r2SCAN gives a (100)-oriented surface of ordered Cs0.5Li0.5Sn (Fd-3m, cubic) an ionization energy of 2.40 eV. r2SCAN+rVV10 predicts that CoFeC2N6H12S4 (P1, triclinic) (remark: the magnetic order is undecided) has a largest atomic moment of 3.27 μB, a magnetisation of 0.04 T and a lead of parallel spins over the best other order of -276 meV per magnetic atom. r2SCAN+U gives SrV2O5 (strontium vanadium oxide) (Cccm, orthorhombic) a formation energy of -2.73 eV/atom. r2SCAN predicts that HfFeGe (hafnium iron germanide) (P-62m, hexagonal) has a gain of a spin spiral over the lowest collinear order of 0.0 meV per magnetic atom, a twist of the spin spiral of 0 ° per nm and an angle from collinear of the spiral's nearest spins that turn of 0.00 °.